Task: estimate the optB88-vdW result for Cr(CO)6 adsorbed on bare C54-TiSi2(001) (coverage 0.64 per nm², intact) (remark: the thin slab distorts; the surface is metastable, as it has a lower form).
Answer: shortest bond from adsorbate O to surface Ti 1.89 Å

Q: What does r2SCAN+rVV10 give for wurtzite ZnO containing 50 at.% magnesium relative to total cations ((0001) film at +3% biaxial strain, one quasi-random Zn24Mg24O48 cell)?
A: The average volume per cation is 23.69 Å^3, the c/a ratio is 1.462, the mean wurtzite u value is 0.4090 and the average in-plane stress (positive = tensile, negative = compressive) is 4.3 GPa.

Task: estimate the r2SCAN+rVV10 result for the reaction 1/2 I2(g) → I(surface) on initially bare NiAl(110), after adsorbing 1.1 I per nm² (0.92 nm² cell) (remark: this method missed its lab check).
Answer: integral reaction energy at this coverage, averaged from zero coverage -1.81 eV

Task: estimate the DD-r2SCAN result for Hf-site Ga (Ga(Hf)) in ordered Hf0.5Zr0.5O2 (Pc, #7) (net spin 2 μB at charge +1 and 1 μB at charge 0, in a metastable form at charge +1) (remark: the same atoms are lower as another defect; the host itself traps this carrier about as well).
Answer: (+/0) defect level above the top of the valence band 0.88 eV and (+/0) defect level below the bottom of the conduction band 5.46 eV

Task: estimate the r2SCAN-D4//ωB97X-D3(BJ) result for the gas-phase ion-pair formation e⁻ + YH2(OH) → YH(OH)⁺ + H⁻ + e⁻ (remark: not checked against measurements).
Answer: 0 K thermochemical limit for the reaction 8.06 eV

Q: What does DFT (LDA) give for polar orthorhombic (Pca21) HfO2 with Ce on 6.25% of the cation sites ((111) film at -1% biaxial strain, one quasi-random Hf30Ce2O64 cell) (remark: not checked against measurements)?
A: The unit-cell parameter a is 5.173 Å, the unit-cell edge b is 4.992 Å and the c-axis lattice parameter is 5.016 Å.

Task: estimate the ωB97M-V//r2SCAN+rVV10 result for the reaction C6H13S* + H* → HexSH at a full inhibitor layer of hexanethiol (bound by HexSH + OH* → C6H13S* + H2O; 4.2 per nm²) on amorphous HfO2 with 6.7×10¹⁴ OH/cm² (1.19 nm² cell) (remark: r2SCAN+rVV10 missed its lab check on layers' densities and losses; one patch of a glass that a learned potential made).
Answer: Ea 0.57 eV, heat of reaction at the DFT energy level (ΔE), to adsorbed products 0.21 eV, reaction energy to the separated products 1.46 eV and desorption energy of the gaseous by-product 1.26 eV

Q: What does DFT-r2SCAN give for Te-substituted 3C-SiC (F-43m) at a doping level of 3.0×10²¹ atoms/cm³ (6.25% of C lattice positions) (periodic array of neutral dopants, at the undoped r2SCAN lattice) (remark: not checked against measurements)?
A: The mean lattice strain Δa/a on cell relaxation is 2.115 %, the linear lattice dilation per unit dopant density is 7.00 Å^3 and the theoretical energy gap change attributable purely to doping-induced lattice strain is 0.041 eV.

Q: What does DFT-r2SCAN give for a Zn atom (neighbours O at 1.86, 1.86 and 1.98 Å; nearest metal Zn at 3.01 Å; 2.18 Å from the defect) at an O vacancy (charge +1; the missing O was bonded to 2 In, 1 Ga and 1 Zn; nearest metals In at 1.9 Å, Zn at 2.2 Å, Ga at 2.3 Å, In at 2.8 Å and Zn at 3.7 Å) in amorphous In-Ga-Zn oxide (In:Ga:Zn = 2:1:3) (remark: not checked against measurements; a learned potential made the glass; the isotropic part lacks core polarization; this form is never the stable one in HSE06)?
A: The ⁶⁷Zn isotropic hyperfine parameter A_iso is 3.1 MHz, the smallest-magnitude principal value of the ⁶⁷Zn hyperfine tensor is 0.7 MHz, the ⁶⁷Zn hyperfine tensor eigenvalue of second-largest magnitude is -2.3 MHz and the ⁶⁷Zn hyperfine tensor eigenvalue of greatest magnitude is 10.9 MHz.

Task: estimate the PBE0-D3(BJ)//ωB97X-D3(BJ) result for gaseous P(CF3)3 (name: tris(trifluoromethyl)phosphine) (remark: not checked against measurements).
Answer: adiabatic ionisation energy 10.42 eV, adiabatic electron affinity (EA_a) 0.72 eV and vertical detachment energy of the anion 2.91 eV

Task: estimate the rev-vdW-DF2 on r2SCAN+rVV10 geometries result for Pd/GaS monolayer with one upper-face S monovacancy (one Pd atom, no substrate) (remark: not checked against measurements; from below, a trap on the path costs more to leave).
Answer: through-sheet diffusion barrier from above, starting at the landing site 2.82 eV and penetration barrier from below, relative to the landing site 0.47 eV

Q: What does PBE0-D3(BJ)//ωB97X-D3(BJ) give for the gas-phase dissociative electron attachment e⁻ + CuCp(NMe3) → CuCp⁻ + NMe3 (remark: not checked against measurements; a structure keeps a stray imaginary mode)?
A: The 0 K thermochemical limit for the reaction is 0.67 eV.

Task: estimate the ωB97X-D3(BJ) result for gaseous ScO(OH)⁺ (doublet, cation of: hydroxooxoscandium).
Answer: shortest distance from the central scandium atom to a ligand oxygen atom 1.774 Å, maximum Sc–O distance (central atom to ligand) 1.862 Å and O–Sc–O valence angle 110 °

Task: estimate the HSE06 on r2SCAN geometries result for an H atom (neighbours Ga at 1.53 Å (which has 3 O); nearest O at 2.71 and 2.72 Å) at an O vacancy holding one H (charge 0; as H on metal; the missing O was bonded to 3 Ga; nearest metals Ga at 1.8 Å, Ga at 2.0 Å, Ga at 2.1 Å, Ga at 3.2 Å and Ga at 3.4 Å) in Ga2O3 (amorphous) (remark: not checked against measurements; a learned potential made the glass; this form is never the stable one in HSE06).
Answer: isotropic hyperfine coupling a_iso(¹H) 60.7 MHz, A_min(¹H) (hyperfine principal value of smallest magnitude) 54.9 MHz, ¹H HFCC (intermediate-magnitude principal component) 56.1 MHz and principal ¹H hyperfine coupling constant of greatest magnitude 71.2 MHz

Task: estimate the PBEsol ΔSCF on r2SCAN+rVV10 geometries result for an F atom (bonded to In of the surface; F-surface In 2.09 Å) of reacted ClF3 (split into ClF2O (with O from the slab, on In) and F (on In)) on a-InGaZnO4 with OH coverage of 6.9 nm⁻² (coverage 0.86 per nm²) (remark: its lab check passed, but had no case like this; one small patch, and a learned potential made the glass; the surface is metastable, as it has a lower form; other products may be lower).
Answer: F 1s core-level binding energy (CLBE, from the surface's pre-adsorption vacuum level, aligned to one measured peak) 687.77 eV

Q: What does rev-vdW-DF2 give for the band of the antisymmetric Mo-F stretch of F bonded to Mo (mixed with the bend of OH bonded to two Al; the lower in wavenumber of 2 such; one mode per cell) at the reacting site after the step O-H* + MoF6 → O-MoF5* + HF on hydroxylated α-Al2O3(0001) surface with 15.3 bridging OH groups per nm² (1.4 nm² cell) (remark: such values missed their lab check in r2SCAN+rVV10; the product may have lower forms; less sure, as it couples to atoms that were held)?
A: The ν̃_harm is 534 cm-1.